{"compound": "tetragonal GaSnMoO6", "space_group": "P4_2nm, #102", "method": "r2SCAN+U", "n(Sn 5p) per atom summed over filled states": 0.8, "DOS-weighted average of E − E_VBM over occupied Sn 5p states [eV]": -4.49, "n(Mo 4d) per atom summed over filled states": 3.4, "DOS-weighted average of E − E_VBM over occupied Mo 4d states [eV]": -3.83, "n(O 2p) per atom summed over filled states": 4.9, "DOS-weighted average of E − E_VBM over occupied O 2p states [eV]": -2.97}